Simulation summary

- SiO₂(101) (α-cristobalite, 4.9 single silanols/nm²), band of the bend of OH bonded to Hf and Si (one mode per cell) at the reacting site after the step B-O-H* + HfCl4 → B-O-HfCl3* + HCl (earlier: BCl3 binds at O-H and loses Cl as HCl, then H2O replaces the grafted group's Cl with OH, releasing HCl (twice)), lateral cell size 1.6 nm²: PBEsol (remark: such values missed their lab check in r2SCAN+rVV10; the product may have lower forms) harmonic wavenumber 978 cm-1